tin lead oxide (Sn3PbO4) (space group No. 8)
functional: rev-vdW-DF2
mean bond length between the Pb site and its 2 nearest neighbours: 2.319 angstrom